First-principles data

| formula | symmetry | theory | result |
|---|---|---|---|
| Ga<sub>3</sub>Au<sub>4</sub>Y<sub>2</sub>Ge | P-4m2 | r2SCAN | unscreened plasma energy of free electrons 5.57 eV; least unscreened plasma energy over polarisations 5.19 eV; lowest plasmon 13.60 eV; plasmonic quality −ε1/ε2 at 633 nm 0.46; sunlight absorbed by an opaque piece 37 %; daylight through a 10 nm film 31 % |
| CrTi<sub>3</sub>P<sub>6</sub>O<sub>24</sub> | R3 | r2SCAN + SOC | r2SCAN gap with the coupling 0.71 eV |